Simulation summary

formula & symmetry & method & formation energy from the elements [eV/atom] \\
\hline
TiTaPt2AlCu3 & Pmm2 & PBEsol & -0.4 \\
Ba2CaS4Sr & P-1 & PET-OMat-S+D3(BJ) (machine-learned potential) & -2.2 \\